HSE predicts that the (001) surface plane of VScO3 (Pnma) (O termination above 2 O and Sc, from the bulk band edges) has an ionization energy of 5.18 eV. r²SCAN gives the (210) surface plane of SnZrSr2O6 (Fm-3m) (a half layer of Sr2O2 termination above ZrSnO4, from the bulk band edges) an ionization energy of 4.97 eV. HSE predicts that the (001) surface plane of ordered MgTe0.5Se0.5 (I-42d) (a half layer of Mg termination above TeSe, from the bulk band edges) has an ionization energy of 6.89 eV. HSE predicts that the (101) surface plane of ordered Hf0.5Zr0.5O2 (I41md) (2 O termination above 2 O and Hf3Zr, from the bulk band edges) has an ionization energy of 8.28 eV.